Crystal, System, Theory, Remark, Result
a shorted capacitor of monoclinic (P21/c) Hf0.5Zr0.5O2 (001) between Ir(110) electrodes, "8 cation planes thick, ordered alloy, clamped to the polar phase's lattice, twofold axis a along the polar phase's long axis, fcc Ir strained to fit the film, abrupt single-domain model, planes counted from an interface, mean of both sides", r²SCAN+rVV10, not checked against measurements, mean net Bader charge on the cations of cation layer 1 2.53 e; mean net Bader charge on the cations of cation layer 2 2.66 e; mean net Bader charge on the cations of cation layer 3 2.66 e; mean net Bader charge on the cations of cation layer 4 2.66 e
zero-bias junction of w-ZnO(0001) with C-terminated TaC(111) on both sides, "8-cation-layer film, NaCl-type TaC coherently strained to it, single domain, atomically abrupt interfaces, polarization pointing from layer 1 to the last layer", r²SCAN+rVV10, not checked against measurements, mean net Bader charge on the cations of cation layer 1 1.29 e; mean net Bader charge on the cations of cation layer 2 1.25 e; mean net Bader charge on the cations of cation layer 3 1.26 e; mean net Bader charge on the cations of cation layer 4 1.26 e; mean net Bader charge on the cations of cation layer 5 1.26 e; mean net Bader charge on the cations of cation layer 6 1.26 e
wurtzite-structured Al0.86Sc0.14N(0001) thin film with nitrogen-terminated MoN(0001) top and bottom electrodes shorted together, "8 cation monolayers, ordered supercell with zigzag chains of the less abundant cation, NiAs-type MoN strained to match the film in-plane, atomically abrupt single-domain model, layers indexed from the P-tail interface", r²SCAN+rVV10, not checked against measurements; an electrode reconstructed, mean net Bader charge on the cations of cation layer 1 2.32 e; mean net Bader charge on the cations of cation layer 2 2.32 e; mean net Bader charge on the cations of cation layer 3 2.32 e; mean net Bader charge on the cations of cation layer 4 2.32 e; mean net Bader charge on the cations of cation layer 5 2.32 e; mean net Bader charge on the cations of cation layer 6 2.32 e
TaC(001)/Pca2_1-Hf0.5Zr0.5O2(001)/TaC(001) capacitor under short-circuit boundary conditions, "thickness 8 cation planes, ordered alloy, rock-salt TaC strained to the film's in-plane lattice, abrupt single-domain, P relative to the cubic fluorite reference, cation planes counted from the interface P points away from", r²SCAN+rVV10, not checked against measurements; the electrode is strained by up to 5.3%, mean net Bader charge on the cations of cation layer 1 2.58 e; mean net Bader charge on the cations of cation layer 2 2.67 e; mean net Bader charge on the cations of cation layer 3 2.68 e; mean net Bader charge on the cations of cation layer 4 2.67 e; mean net Bader charge on the cations of cation layer 5 2.67 e; mean net Bader charge on the cations of cation layer 6 2.67 e
zero-bias junction of w-Ga0.67Sc0.33N(0001) with N-terminated HfN(111) on both sides, "single-domain ordered alloy film of 8 cation planes, less abundant cation in zigzag chains, atomically sharp contacts to rock-salt HfN strained to the film, first plane at the interface P points away from", r²SCAN+rVV10, not checked against measurements; an electrode reconstructed, mean net Bader charge on the cations of cation layer 1 1.70 e; mean net Bader charge on the cations of cation layer 2 1.71 e; mean net Bader charge on the cations of cation layer 3 1.70 e; mean net Bader charge on the cations of cation layer 4 1.70 e; mean net Bader charge on the cations of cation layer 5 1.70 e; mean net Bader charge on the cations of cation layer 6 1.70 e
a shorted capacitor of wurtzite Al0.67Sc0.33N (0001) between Pt(111) electrodes, "8 cation planes thick, ordered alloy with zigzag chains of the rarer cation, fcc Pt strained to fit the film, abrupt single-domain model, with Ru in place of the metal of the electrode's first plane at its top interface, polarized toward the top interface, planes counted from the interface that the polarization points away from", r²SCAN+rVV10, not checked against measurements, mean net Bader charge on the cations of cation layer 1 2.23 e; mean net Bader charge on the cations of cation layer 2 2.23 e; mean net Bader charge on the cations of cation layer 3 2.23 e; mean net Bader charge on the cations of cation layer 4 2.23 e; mean net Bader charge on the cations of cation layer 5 2.23 e; mean net Bader charge on the cations of cation layer 6 2.23 e
(0001)-oriented wurtzite Al0.67Sc0.33N sandwiched between bottom Pt(111) and top Au(111) in short circuit, "8 cation planes thick, ordered alloy with zigzag chains of the rarer cation, fcc Pt and fcc Au strained to fit the film, abrupt single-domain model, polarized away from the top interface, planes counted from the interface that the polarization points away from", r²SCAN+rVV10, not checked against measurements, mean net Bader charge on the cations of cation layer 1 2.24 e; mean net Bader charge on the cations of cation layer 2 2.24 e; mean net Bader charge on the cations of cation layer 3 2.24 e; mean net Bader charge on the cations of cation layer 4 2.24 e; mean net Bader charge on the cations of cation layer 5 2.24 e; mean net Bader charge on the cations of cation layer 6 2.24 e
wurtzite Al0.67Sc0.33N(0001) thin-film capacitor with its top and bottom W(110) electrodes shorted together, "8 cation planes thick, ordered alloy with zigzag chains of the rarer cation, bcc W strained to fit the film, abrupt single-domain model, with 1/3 N added for each outermost cation at its top interface, polarized toward the top interface, planes counted from the interface that the polarization points away from", r²SCAN+rVV10, not checked against measurements, mean net Bader charge on the cations of cation layer 1 2.18 e; mean net Bader charge on the cations of cation layer 2 2.22 e; mean net Bader charge on the cations of cation layer 3 2.22 e; mean net Bader charge on the cations of cation layer 4 2.22 e; mean net Bader charge on the cations of cation layer 5 2.22 e; mean net Bader charge on the cations of cation layer 6 2.22 e